Computed values

ScHfN2 in P4/mmm, #123
functional: PBEsol with spin–orbit coupling
(1/ρ)(dρ/dT) at 300 K: 0.48 % per K
ρ(77 K): 0.67 μΩ cm
8 nm wire resistivity at 300 K along the best of three axes: 18 μΩ cm
current-weighted MFP at 300 K: 12 nm
τ_Drude (300 K): 11 fs
electronic contribution to the thermal conductivity at 300 K (Wiedemann–Franz law): 79 W m-1 K-1

CrB-type tungsten monoboride
functional: r2SCAN
(1/ρ)(dρ/dT) at 300 K: 0.40 % per K
ρ(77 K): 1.7 μΩ cm
8 nm wire resistivity at 300 K along the best of three axes: 19 μΩ cm
current-weighted MFP at 300 K: 6.2 nm
τ_Drude (300 K): 6.8 fs
electronic contribution to the thermal conductivity at 300 K (Wiedemann–Franz law): 56 W m-1 K-1

Cu7Ag in Pmmm, #47
functional: r2SCAN
(1/ρ)(dρ/dT) at 300 K: 0.36 % per K
ρ(77 K): 0.32 μΩ cm
8 nm wire resistivity at 300 K along the best of three axes: 8.5 μΩ cm
current-weighted MFP at 300 K: 37 nm
τ_Drude (300 K): 32 fs
electronic contribution to the thermal conductivity at 300 K (Wiedemann–Franz law): 350 W m-1 K-1

Sc3Cu3GeSi2 in P-62m
functional: r2SCAN
(1/ρ)(dρ/dT) at 300 K: 0.39 % per K
ρ(77 K): 3.6 μΩ cm
8 nm wire resistivity at 300 K along the best of three axes: 36 μΩ cm
current-weighted MFP at 300 K: 16 nm
τ_Drude (300 K): 35 fs
electronic contribution to the thermal conductivity at 300 K (Wiedemann–Franz law): 25 W m-1 K-1

LaRu2Al2B in P4/mmm
functional: r2SCAN
(1/ρ)(dρ/dT) at 300 K: 0.38 % per K
ρ(77 K): 3.8 μΩ cm
8 nm wire resistivity at 300 K along the best of three axes: 35 μΩ cm
current-weighted MFP at 300 K: 9.1 nm
τ_Drude (300 K): 18 fs
electronic contribution to the thermal conductivity at 300 K (Wiedemann–Franz law): 26 W m-1 K-1

rock-salt YS in Fm-3m
functional: r2SCAN
(1/ρ)(dρ/dT) at 300 K: 0.36 % per K
ρ(77 K): 4.3 μΩ cm
8 nm wire resistivity at 300 K along the best of three axes: 33 μΩ cm
current-weighted MFP at 300 K: 4.3 nm
τ_Drude (300 K): 4.3 fs
electronic contribution to the thermal conductivity at 300 K (Wiedemann–Franz law): 30 W m-1 K-1

Ti3CAs in Cmcm, #63
functional: r2SCAN
(1/ρ)(dρ/dT) at 300 K: 0.43 % per K
ρ(77 K): 2.6 μΩ cm
8 nm wire resistivity at 300 K along the best of three axes: 32 μΩ cm
current-weighted MFP at 300 K: 5.7 nm
τ_Drude (300 K): 15 fs
electronic contribution to the thermal conductivity at 300 K (Wiedemann–Franz law): 22 W m-1 K-1

Pt3Te2 in R32, #155
functional: PBEsol with spin–orbit coupling
(1/ρ)(dρ/dT) at 300 K: 0.35 % per K
ρ(77 K): 4.5 μΩ cm
8 nm wire resistivity at 300 K along the best of three axes: 51 μΩ cm
current-weighted MFP at 300 K: 11 nm
τ_Drude (300 K): 18 fs
electronic contribution to the thermal conductivity at 300 K (Wiedemann–Franz law): 32 W m-1 K-1

ThCr2Si2-type YIr2Si2
functional: PBEsol with spin–orbit coupling
(1/ρ)(dρ/dT) at 300 K: 0.38 % per K
ρ(77 K): 2.7 μΩ cm
8 nm wire resistivity at 300 K along the best of three axes: 21 μΩ cm
current-weighted MFP at 300 K: 9.7 nm
τ_Drude (300 K): 14 fs
electronic contribution to the thermal conductivity at 300 K (Wiedemann–Franz law): 39 W m-1 K-1

PdAg7 in Fm-3m, #225
functional: r2SCAN
(1/ρ)(dρ/dT) at 300 K: 0.35 % per K
ρ(77 K): 0.41 μΩ cm
8 nm wire resistivity at 300 K along the best of three axes: 20 μΩ cm
current-weighted MFP at 300 K: 66 nm
τ_Drude (300 K): 50 fs
electronic contribution to the thermal conductivity at 300 K (Wiedemann–Franz law): 330 W m-1 K-1

TbCd3 in P6_3/mmc, #194
functional: r2SCAN
(1/ρ)(dρ/dT) at 300 K: 0.34 % per K
ρ(77 K): 6.2 μΩ cm
8 nm wire resistivity at 300 K along the best of three axes: 42 μΩ cm
current-weighted MFP at 300 K: 6.3 nm
τ_Drude (300 K): 9.2 fs
electronic contribution to the thermal conductivity at 300 K (Wiedemann–Franz law): 26 W m-1 K-1

Li2AgAl in F-43m, #216
functional: r2SCAN
(1/ρ)(dρ/dT) at 300 K: 0.39 % per K
ρ(77 K): 0.87 μΩ cm
8 nm wire resistivity at 300 K along the best of three axes: 18 μΩ cm
current-weighted MFP at 300 K: 14 nm
τ_Drude (300 K): 12 fs
electronic contribution to the thermal conductivity at 300 K (Wiedemann–Franz law): 110 W m-1 K-1

YRuSi in Pnma, #62
functional: r2SCAN
(1/ρ)(dρ/dT) at 300 K: 0.37 % per K
ρ(77 K): 10 μΩ cm
8 nm wire resistivity at 300 K along the best of three axes: 55 μΩ cm
current-weighted MFP at 300 K: 2.6 nm
τ_Drude (300 K): 7.7 fs
electronic contribution to the thermal conductivity at 300 K (Wiedemann–Franz law): 10 W m-1 K-1

Sr2AlSi3 in Imm2
functional: r2SCAN
(1/ρ)(dρ/dT) at 300 K: 0.37 % per K
ρ(77 K): 5.4 μΩ cm
8 nm wire resistivity at 300 K along the best of three axes: 37 μΩ cm
current-weighted MFP at 300 K: 5.9 nm
τ_Drude (300 K): 8.4 fs
electronic contribution to the thermal conductivity at 300 K (Wiedemann–Franz law): 19 W m-1 K-1

B2 MgAg in Pm-3m, #221
functional: r2SCAN
(1/ρ)(dρ/dT) at 300 K: 0.35 % per K
ρ(77 K): 0.72 μΩ cm
8 nm wire resistivity at 300 K along the best of three axes: 13 μΩ cm
current-weighted MFP at 300 K: 26 nm
τ_Drude (300 K): 18 fs
electronic contribution to the thermal conductivity at 300 K (Wiedemann–Franz law): 200 W m-1 K-1

Nd4MgIr in F-43m, #216
functional: r2SCAN
(1/ρ)(dρ/dT) at 300 K: 0.34 % per K
ρ(77 K): 42 μΩ cm
8 nm wire resistivity at 300 K along the best of three axes: 240 μΩ cm
current-weighted MFP at 300 K: 2.3 nm
τ_Drude (300 K): 8.2 fs
electronic contribution to the thermal conductivity at 300 K (Wiedemann–Franz law): 3.8 W m-1 K-1

CaRhSn2 in Cmcm, #63
functional: r2SCAN
(1/ρ)(dρ/dT) at 300 K: 0.35 % per K
ρ(77 K): 3.6 μΩ cm
8 nm wire resistivity at 300 K along the best of three axes: 30 μΩ cm
current-weighted MFP at 300 K: 10 nm
τ_Drude (300 K): 14 fs
electronic contribution to the thermal conductivity at 300 K (Wiedemann–Franz law): 38 W m-1 K-1

ZrCuSiP in P4/nmm, #129
functional: r2SCAN
(1/ρ)(dρ/dT) at 300 K: 0.42 % per K
ρ(77 K): 1.2 μΩ cm
8 nm wire resistivity at 300 K along the best of three axes: 50 μΩ cm
current-weighted MFP at 300 K: 21 nm
τ_Drude (300 K): 29 fs
electronic contribution to the thermal conductivity at 300 K (Wiedemann–Franz law): 47 W m-1 K-1

CaNiRuB2 in I-4m2, #119
functional: r2SCAN
(1/ρ)(dρ/dT) at 300 K: 0.42 % per K
ρ(77 K): 5.1 μΩ cm
8 nm wire resistivity at 300 K along the best of three axes: 67 μΩ cm
current-weighted MFP at 300 K: 13 nm
τ_Drude (300 K): 27 fs
electronic contribution to the thermal conductivity at 300 K (Wiedemann–Franz law): 16 W m-1 K-1

Zr3Ga5 in Cmcm, #63
functional: r2SCAN
(1/ρ)(dρ/dT) at 300 K: 0.36 % per K
ρ(77 K): 6.4 μΩ cm
8 nm wire resistivity at 300 K along the best of three axes: 56 μΩ cm
current-weighted MFP at 300 K: 6.3 nm
τ_Drude (300 K): 13 fs
electronic contribution to the thermal conductivity at 300 K (Wiedemann–Franz law): 18 W m-1 K-1

Y3Cu4Ge4 in Immm
functional: r2SCAN
(1/ρ)(dρ/dT) at 300 K: 0.36 % per K
ρ(77 K): 3.3 μΩ cm
8 nm wire resistivity at 300 K along the best of three axes: 31 μΩ cm
current-weighted MFP at 300 K: 16 nm
τ_Drude (300 K): 23 fs
electronic contribution to the thermal conductivity at 300 K (Wiedemann–Franz law): 35 W m-1 K-1

Ca6Mg2O in Fm-3m, #225
functional: r2SCAN
(1/ρ)(dρ/dT) at 300 K: 0.36 % per K
ρ(77 K): 5.9 μΩ cm
8 nm wire resistivity at 300 K along the best of three axes: 48 μΩ cm
current-weighted MFP at 300 K: 6.0 nm
τ_Drude (300 K): 15 fs
electronic contribution to the thermal conductivity at 300 K (Wiedemann–Franz law): 21 W m-1 K-1

YAlSi in Cmcm, #63
functional: r2SCAN
(1/ρ)(dρ/dT) at 300 K: 0.39 % per K
ρ(77 K): 1.6 μΩ cm
8 nm wire resistivity at 300 K along the best of three axes: 26 μΩ cm
current-weighted MFP at 300 K: 14 nm
τ_Drude (300 K): 17 fs
electronic contribution to the thermal conductivity at 300 K (Wiedemann–Franz law): 47 W m-1 K-1

MoNiP2 in P6_3/mmc, #194
functional: r2SCAN
(1/ρ)(dρ/dT) at 300 K: 0.39 % per K
ρ(77 K): 2.5 μΩ cm
8 nm wire resistivity at 300 K along the best of three axes: 40 μΩ cm
current-weighted MFP at 300 K: 11 nm
τ_Drude (300 K): 19 fs
electronic contribution to the thermal conductivity at 300 K (Wiedemann–Franz law): 34 W m-1 K-1

VWMo in I4mm, #107
functional: PBEsol with spin–orbit coupling
(1/ρ)(dρ/dT) at 300 K: 0.39 % per K
ρ(77 K): 0.42 μΩ cm
8 nm wire resistivity at 300 K along the best of three axes: 15 μΩ cm
current-weighted MFP at 300 K: 22 nm
τ_Drude (300 K): 25 fs
electronic contribution to the thermal conductivity at 300 K (Wiedemann–Franz law): 180 W m-1 K-1

SrNi3Ge2 in P63/mmc
functional: r2SCAN
(1/ρ)(dρ/dT) at 300 K: 0.36 % per K
ρ(77 K): 2.3 μΩ cm
8 nm wire resistivity at 300 K along the best of three axes: 15 μΩ cm
current-weighted MFP at 300 K: 10 nm
τ_Drude (300 K): 16 fs
electronic contribution to the thermal conductivity at 300 K (Wiedemann–Franz law): 58 W m-1 K-1

Y2Pd4P3 in I-4m2, #119
functional: r2SCAN
(1/ρ)(dρ/dT) at 300 K: 0.35 % per K
ρ(77 K): 14 μΩ cm
8 nm wire resistivity at 300 K along the best of three axes: 69 μΩ cm
current-weighted MFP at 300 K: 6.6 nm
τ_Drude (300 K): 8.7 fs
electronic contribution to the thermal conductivity at 300 K (Wiedemann–Franz law): 11 W m-1 K-1

HfZr2N in Cmc2_1, #36
functional: r2SCAN
(1/ρ)(dρ/dT) at 300 K: 0.39 % per K
ρ(77 K): 8.2 μΩ cm
8 nm wire resistivity at 300 K along the best of three axes: 49 μΩ cm
current-weighted MFP at 300 K: 3.9 nm
τ_Drude (300 K): 12 fs
electronic contribution to the thermal conductivity at 300 K (Wiedemann–Franz law): 12 W m-1 K-1

YSn2 in Cmcm, #63
functional: r2SCAN
(1/ρ)(dρ/dT) at 300 K: 0.35 % per K
ρ(77 K): 4.1 μΩ cm
8 nm wire resistivity at 300 K along the best of three axes: 29 μΩ cm
current-weighted MFP at 300 K: 8.3 nm
τ_Drude (300 K): 9.3 fs
electronic contribution to the thermal conductivity at 300 K (Wiedemann–Franz law): 35 W m-1 K-1

Sn4As3 in R-3m
functional: PBEsol with spin–orbit coupling
(1/ρ)(dρ/dT) at 300 K: 0.35 % per K
ρ(77 K): 3.4 μΩ cm
8 nm wire resistivity at 300 K along the best of three axes: 30 μΩ cm
current-weighted MFP at 300 K: 9.7 nm
τ_Drude (300 K): 9.2 fs
electronic contribution to the thermal conductivity at 300 K (Wiedemann–Franz law): 40 W m-1 K-1

La2Ru5Ga9 in I4/mmm, #139
functional: r2SCAN
(1/ρ)(dρ/dT) at 300 K: 0.36 % per K
ρ(77 K): 7.6 μΩ cm
8 nm wire resistivity at 300 K along the best of three axes: 85 μΩ cm
current-weighted MFP at 300 K: 8.7 nm
τ_Drude (300 K): 19 fs
electronic contribution to the thermal conductivity at 300 K (Wiedemann–Franz law): 15 W m-1 K-1

HfCuSn in P6_3mc, #186
functional: PBEsol with spin–orbit coupling
(1/ρ)(dρ/dT) at 300 K: 0.35 % per K
ρ(77 K): 6.9 μΩ cm
8 nm wire resistivity at 300 K along the best of three axes: 29 μΩ cm
current-weighted MFP at 300 K: 7.2 nm
τ_Drude (300 K): 16 fs
electronic contribution to the thermal conductivity at 300 K (Wiedemann–Franz law): 20 W m-1 K-1